{"compound": "gas-phase ion-pair formation e⁻ + InH(OiPr) → In(OiPr)⁺ + H⁻ + e⁻", "method": "PBE0-D3(BJ)//ωB97X-D3(BJ)", "remark": "not checked against measurements", "thermochemical threshold E_th(0 K) [eV]": 8.36}